| Compound | Symmetry | System | Functional | Result |
|---|---|---|---|---|
| π-TmBO3 | - | - | DFT (r2SCAN) | shear modulus 112 GPa; Young's modulus 281 GPa |
| tetragonal AcCoC2 | P4_1, #76 | - | r²SCAN+rVV10 | shear modulus 72 GPa; Young's modulus 184 GPa |
| cubic SiTe2 | I-43m, #217 | - | DFT (r2SCAN) | formation energy -0.07 eV/atom |
| hexagonal BaAgP | P6_3/mmc, #194 | (10-13) surface | r²SCAN+rVV10 | surface energy 0.89 J/m2 |
| monoclinic AgCuHgZnI6 | C2, #5 | - | r²SCAN+rVV10 | volume 34.9 Å³/atom |
| cubic YZrN2 | Fd-3m, #227 | - | DFT (r2SCAN) | density 6.57 g/cm³; energy above competing phases -7 meV/atom; cohesive energy 6.82 eV/atom; states at Fermi level 0.23 per eV per atom |
| cubic Ti3GaC4 | Pm-3m, #221 | - | r²SCAN, harmonic | lowest optical phonon at Γ (negative if imaginary) by r2SCAN 162 cm⁻¹; highest phonon at Γ without the LO shift by r2SCAN 600 cm⁻¹; lowest phonon among the waves that double the cell (negative if imaginary) by r2SCAN 137 cm⁻¹; most imaginary phonon (negative, or 0 if there is none) by r2SCAN 0 cm⁻¹; top of the phonon spectrum by r2SCAN 711 cm⁻¹; mean phonon frequency by r2SCAN 391 cm⁻¹ |
| hexagonal Ti6Si2B | P-62m, #189 | spin-orbit: if heavy | anisotropic Eliashberg theory in r²SCAN | superconducting temperature by anisotropic Eliashberg theory in r2SCAN, with any correction for spin-orbit coupling 0.0 K |
| monoclinic K2Hf4Mo3Si3O24 | C2, #5 | - | DFT (r2SCAN) | formation energy -2.89 eV/atom |
| tetragonal CdIn | P4/mmm, #123 | (101) surface | r²SCAN+rVV10 | work function 3.98 eV |
| α-MoB | - | (112) surface | DFT (r2SCAN) | work function 4.76 eV |
| In3Se4 | Fd-3m | spin-orbit: if heavy | r²SCAN with the coupling to phonons | Sommerfeld coefficient γ in r2SCAN, with any correction for spin-orbit coupling 10.15 mJ/(mol K²) |
| rhombohedral LaYZnGaGeAsO2 | R3m, #160 | - | TASK | computed band gap 0.97 eV |
| tetragonal Ba2Y2Sc2HfRu2As2O8 | I4/mmm, #139 | - | DFT (LDA) | formation energy -2.92 eV/atom |
| TiTe5 | Cmcm | - | rev-vdW-DF2 | density 6.03 g/cm³; energy above competing phases 9 meV/atom; states at Fermi level 0.21 per eV per atom |
| Cu3Ta7O19 | P21/m | - | r²SCAN+U | formation energy -2.78 eV/atom |